| compound | space group | system | theory | remark | result |
|---|---|---|---|---|---|
| gaseous AsCl2(NHtBu) | - | name: (tert-butylamino)dichloroarsine | r2SCAN-D4//ωB97X-D3(BJ) | not checked against measurements; the ion is at best metastable | adiabatic IE 8.38 eV |
| reaction Ti(CH3NCH2)(N(CH3)2)Cl2* → Ti(N(CH3)2)Cl2* + CH3NCH2* on Al-terminated Al3Ti(110) | - | - | optB88-vdW//rev-vdW-DF2 | the same calculation in rev-vdW-DF2 missed its lab check | transition-state energy relative to the adsorbed reactant 0.39 eV |
| [1-210] symmetric tilt grain boundary with boundary plane (10-11) in hcp Os | - | - | PBEsol + Landauer transport | the same calculation in r2SCAN missed its lab check | area-normalized resistance 0.350 fΩ m²; average electron reflection coefficient 32.0 %; Landauer conductance per unit area 0.9133 ×10¹⁵ S/m² |
| β-Si3N4 | - | tantalum interstitial, in its lowest form at each charge | DFT-HSE06 | the supercell may bias an open shell's anisotropy; not checked against measurements | hydrostatic strain-induced shift in formation energy for charge state q = +2 at ΔV/V = -1.5%, with EF at the valence band maximum 92 meV; hydrostatic strain-induced shift in formation energy for charge state q = +2 at ΔV/V = +1.5%, with EF at the valence band maximum -88 meV; strain-induced shift in formation energy under -2% in-plane biaxial strain on (001), q = +2, EF = E_VBM 270 meV; strain-induced shift in formation energy under +2% in-plane biaxial strain on (001), q = +2, EF = E_VBM -197 meV; change in defect formation energy at -1% strain under uniaxial stress along [100] for charge state +2, most favorable orientation, Fermi level at the VBM 49 meV; change in defect formation energy at +1% strain under uniaxial stress along [100] for charge state +2, most favorable orientation, Fermi level at the VBM -20 meV |
| sinoite (Si2N2O) | - | complex formed by the hydrogen interstitial and a boron-on-silicon substitution, in its lowest form at each charge | HSEsol | not checked against measurements | relaxation volume in charge state +1 with the Fermi level at the valence band maximum -12.8 Å^3; Ω_rel for q = +1 with EF at the conduction-band minimum -3.4 Å^3 |
| bond scission of adsorbed SiCl2 that gives SiCl* and Cl* on ruthenium (0001) | - | - | harmonic transition-state theory on rev-vdW-DF2 | this method missed its lab check on barriers | 200 °C forward rate constant, log10(k/s⁻¹) 11.8; 300 °C forward rate constant, log10(k/s⁻¹) 11.9; 400 °C forward rate constant, log10(k/s⁻¹) 12.0; log10 of the reverse rate constant in s⁻¹ at 300 °C, per site at unit coverages 4.9; log10 of the reaction probability per gas-surface collision at 300 °C 0.0 |
| orthorhombic Sn4La3 | Cmcm | r2SCAN structure, axes a < b < c | HSE06 + Boltzmann transport with a constant mean free path | the same calculation in r2SCAN missed its lab check | ordinary Hall effect (OHE) coefficient in a weak a-axis magnetic field at 295 K (negative for electrons) 2.12 ×10⁻¹⁰ m³/C; ordinary low-field Hall coefficient RH for B ∥ b at 295 K (negative for electrons) 15.7 ×10⁻¹⁰ m³/C; low-field ordinary Hall coefficient RH at 295 K for B ∥ c 11.4 ×10⁻¹⁰ m³/C; directional mean of the ordinary Hall coefficient for ωcτ ≪ 1 at 295 K (RH < 0 for electrons) 9.75 ×10⁻¹⁰ m³/C |
| clean (100)-oriented TiN surface | - | MoF6 adsorbed on a full inhibitor layer of 3-hexyne (bound by hexyne → C6H9* + ½ H2; 2.8 per nm²), 1.78 nm² cell | transition-state theory on r2SCAN+rVV10 | not checked against measurements; its electronic state is in doubt; with estimated vibrations | kB T² d ln k_des/dT for molecular desorption at 400 °C 3.93 eV; lg(A/s⁻¹) for desorption of the undissociated molecule, T = 400 °C 16.8; log10 k_des (k_des in s⁻¹) for desorption of the intact molecule at 250 °C -21.1; log10 k_des (k_des in s⁻¹) for desorption of the intact molecule at 400 °C -12.6; log10 k_des (k_des in s⁻¹) for desorption of the intact molecule at 550 °C -7.3 |
| diamond cubic Si | Fd-3m | B on Si's site next to Zn on Si's site, charge 0, spin 1/2, about Cs symmetry, nucleus: Si with 4 Si at 2.36 to 2.37 Å, 3.81 Å from the atom with the most spin, mean of 2 alike, the lower in isotropic coupling's size of 2 such | PBEsol on HSE06 geometries | the ground state is unsure; probably depends on the cell's size | spin density integrated over the atom's Voronoi cell 0.016 electrons |
| the gas-phase dissociation RhCp(CO)(PMe3) → RhCp(CO) + PMe3 | - | - | ωB97M-V//ωB97X-D3(BJ) | not checked against measurements; a ground state's spin is unsure | BDE(0 K) 2.47 eV |
| single Ni atom on free-standing monolayer 1H-WS2 with a V_WS3 vacancy complex (one W and three neighbouring S, cut from the upper face) | - | - | HSE06+rVV10 on r2SCAN+rVV10 geometries | not checked against measurements; assumes that the spin changes freely; leaving the opening costs more | Eb(top→bottom) through the sheet, referenced to the landing site 0.04 eV; activation energy for passing through the sheet from below, starting from the landing site 0.15 eV |
| Si2N• center near the Si3N4/Si(001) interface | - | 3.4 Å into the amorphous Si3N4 from interface 1 | DFT-HSE06 | one site in one model; shallow levels aren't counted | stable charge state throughout the Si band gap -1 e |